Computed values

ωB97M-V/SMD//B3LYP-D4 predicts that OH⁻-mediated Si–Si scission of Si(OH)3-Si(GeH3)3 (a cluster representing SiGe) in aqueous medium (3 extra explicit H2O, [etchant] = 1 M, associative pathway) (remark: this method missed its lab check) has a Gibbs energy barrier at 25 °C (largest rise from the reactants or any minimum reached first) of 54.4 kJ/mol, a log10 of the Eyring rate per bond in s⁻¹ (25 °C, 1 mol/L of etchant) of 3.3 and a log10 of the second-order Eyring rate constant per bond in L mol⁻¹ s⁻¹ (25 °C, dilute limit) of 6.5.